Simulation summary

We ran PET-OMAD-S (machine-learned potential) on a neutral Sn vacancy (next to 1 Si and 3 Sn) in SiSn [R3m] (32-atom cell, Si-rich) and found that its energy of formation is 0.96 eV.